First-principles data

| Compound | System | Functional | Remark | Result |
|---|---|---|---|---|
| H-terminated Si(001)-(2×1) under +1.5% biaxial strain | reaction SiCl2(g) + H* → SiHCl2* (insertion in a surface bond) at a surface Si atom, 2.44 nm² simulation cell | transition-state theory on HSE06-D3(BJ)//r²SCAN+rVV10 | not checked against measurements | log10 of the rate coefficient in s⁻¹ for crossing the barrier out of the adsorbed state at 800 °C 8.8; log10 of the rate coefficient in s⁻¹ for crossing the barrier out of the adsorbed state at 1000 °C 9.4 |
| low-cristobalite SiO2(101) with 4.9 single silanol groups per square nanometre | reaction O-GaEt2* + H2O + H2O → O-GaEt(OH)* + C2H6 + H2O (co-reactant's ligand exchange; following O-H* + GaEt3 → O-GaEt2* + C2H6; the grafted Ga is bonded to one O and one OH of the surface), 1.63 nm² simulation cell | transition-state theory on RPBE//r²SCAN+rVV10 | r2SCAN+rVV10 missed its lab check on barriers | log10 of the rate coefficient in s⁻¹ for crossing the barrier out of the adsorbed state at 100 °C -0.3; log10 of the rate coefficient in s⁻¹ for crossing the barrier out of the adsorbed state at 200 °C 2.4; log10 of the rate coefficient in s⁻¹ for crossing the barrier out of the adsorbed state at 300 °C 4.1; log10 of the rate coefficient in s⁻¹ for crossing the barrier out of the adsorbed state at 400 °C 5.3 |
| 2×1 reconstruction of the clean Si(001) surface | reaction Ge2H6(g) → Ge2H5* + H* (dissociative adsorption) at the two atoms of one dimer (bare Ge and bare Ge), 2.36 nm² simulation cell | transition-state theory on r²SCAN+rVV10 | this method missed its lab check on barriers; a barrierless path may exist | log10 of the rate coefficient in s⁻¹ for crossing the barrier out of the adsorbed state at 800 °C 9.5; log10 of the rate coefficient in s⁻¹ for crossing the barrier out of the adsorbed state at 1000 °C 9.9 |